triclinic MoEuO4Br [P-1]
functional: DFT (r2SCAN)
formation energy: -2.41 eV/atom

cubic elpasolite EuKCs2Cl6
functional: r2SCAN+rVV10 shifted to the HSE06 gap
onset of direct absorption at 10 per μm: 4.49 eV
direct absorption at 589 nm: 0.00 per μm
efficiency of an ideal solar cell 0.5 μm thick by direct absorption: 5.8 %

MgCu3Ga3 [R-3]
functional: DFT (r2SCAN)
nearest neighbours (Cu–Ga): 2.41 Å
nearest neighbours (Mg–Cu): 2.62 Å

tetragonal AgK2RbO [P4/mmm]
functional: r2SCAN+rVV10
mean Bader charge (Rb): 0.73 e
mean Bader charge (K): 0.76 e
mean Bader charge (Ag): -0.77 e
mean Bader charge (O): -1.49 e

monoclinic Mn2P2S7 [C2]
functional: DFT (r2SCAN)
shear modulus: 12.8 GPa
Young's modulus: 33.1 GPa
Poisson ratio: 0.29
density: 2.63 g/cm³
hydrostatic bulk modulus: 25.2 GPa
universal anisotropy index: 1.9

orthorhombic PdMgSc [Cmcm]
functional: DFT (r2SCAN)
field gradient Vzz (Sc): 1.10 ×10²¹ V/m²
field gradient's asymmetry (Sc): 0.87
quadrupole coupling size (Sc): 5.83 MHz
highest NQR line (Sc): 1.15 MHz
field gradient Vzz (Mg): 2.09 ×10²¹ V/m²
field gradient's asymmetry (Mg): 0.23

orthorhombic GaAg2Pd3 [Cmmm]
functional: DFT (r2SCAN)
calculated band gap: 0.00 eV

rhombohedral Rh4MgCu2S8 [R-3m]
functional: DFT (r2SCAN)
shear modulus: 51.8 GPa
Young's modulus: 135 GPa
Poisson ratio: 0.30
density: 5.49 g/cm³
hydrostatic bulk modulus: 114 GPa
universal anisotropy index: 0.18

Bi2InGaO6 [P21/c]
functional: r2SCAN shifted to the HSE06 gap
refractive index at 589 nm (along b): 2.45
refractive index at 589 nm (at 11° from c): 2.47
refractive index at 589 nm (at 24° from a): 2.49

orthorhombic VCoCs2Se4 [Fddd]
functional: r2SCAN+rVV10
energy above hull: 0.0 meV/atom
cohesive energy: 3.88 eV/atom
density: 4.55 g/cm³

HfV4S8 [P63/mmc]
functional: DFT (r2SCAN)
electrons per atom (filled shells, Hf 5d): 2.6
electrons per atom (filled shells, V 3d): 3.9
band centre from the valence band top (filled shells, V 3d): -2.38 eV
electrons per atom (filled shells, S 3p): 4.5
band centre from the valence band top (filled shells, S 3p): -4.02 eV

monoclinic Co3VP4O16 [Pm]
functional: r2SCAN+U
electron density of states mass: 7.7 m_e
effective density of conduction states at 300 K: 5.3e+20 per cm³
distance to the next conduction band of its spin: 0.11 eV
distance to the conduction bottom of the other spin: 0.03 eV
hole mass: 13 m_e
hole density of states mass: 8.5 m_e

tetragonal Cu2CaF12 [P-4m2]
functional: r2SCAN+rVV10
mean Bader charge (Ca): 1.74 e
mean Bader charge (Cu): 1.90 e
mean Bader charge (F): -0.46 e

CeNiIn4 [Cmcm]
functional: DFT (r2SCAN)
states at the Fermi level per eV per atom of its element (Ce 5d): 0.49
states at the Fermi level per eV per atom of its element (Ce 4f): 0.45
states at the Fermi level per eV per atom of its element (Ni 3d): 0.33
states at the Fermi level per eV per atom of its element (In 5s): 0.048
states at the Fermi level per eV per atom of its element (In 5p): 0.22

CuGaTeSe [R3m]
functional: r2SCAN+rVV10
bulk modulus: 61 GPa

(NH4)2HPO4 [P21/c]
functional: r2SCAN+rVV10
gap slope with pressure: 180 meV/GPa
calculated gap slope with log volume: -3.50 eV
calculated least direct gap slope with log volume: -3.50 eV
hydrostatic bulk modulus: 19.4 GPa

orthorhombic NbTl2KO4 [Pmn21]
functional: r2SCAN+rVV10
electron effective mass: 0.78 m_e

tetragonal SnAu2Mg7 [I4/mmm]
functional: DFT (r2SCAN)
electrons per atom (filled shells, Au 5d): 9.8
band centre from the Fermi level (filled shells, Au 5d): -5.25 eV
electrons per atom (filled shells, Sn 5s): 1.8
band centre from the Fermi level (filled shells, Sn 5s): -7.60 eV
electrons per atom (filled shells, Sn 5p): 4.3
band centre from the Fermi level (filled shells, Sn 5p): -2.70 eV

cubic PuURb2O6 [Fm-3m]
functional: r2SCAN shifted to the HSE06 gap
refractive index at long wavelengths: 2.07
electronic permittivity: 4.30
refractive index at 589 nm: 2.14
Abbe number: 19
onset of direct absorption at 1 per μm: 3.36 eV
calculated onset above band gap: 0.50 eV

trigonal GeAt2 [P-3m1]
functional: r2SCAN + SOC
valence spin splitting: 0.00 meV
valence spin splitting coefficient α: 0.00 eV Å
conduction spin splitting: 0.00 meV
conduction spin splitting coefficient α: 0.00 eV Å

tetragonal InAu2Sr3 [P4/mmm]
functional: DFT (r2SCAN)
resistivity times mean free path along worst axis: 30.5 ×10⁻¹⁶ Ω m²

FeSnCl4 [P21/c]
functional: r2SCAN+U+rVV10
magnetic moment: 0.00 μB/atom

tetragonal Sn2Ga4NiLa2 [I4/mmm]
functional: DFT (r2SCAN)
mean Bader charge (La): 1.32 e
mean Bader charge (Ni): -0.35 e
mean Bader charge (Ga): -0.34 e
mean Bader charge (Sn): -0.47 e

hexagonal GaZnFe4C2 [P-6m2]
functional: DFT (r2SCAN)
permittivity at 633 nm (ε1): 7.5
permittivity at 633 nm (ε2): 26